Calculated properties

- MgAl2PbO6 [P4/mmm], at 1.5 GPa: PBEsol volume 10.2 Å³/atom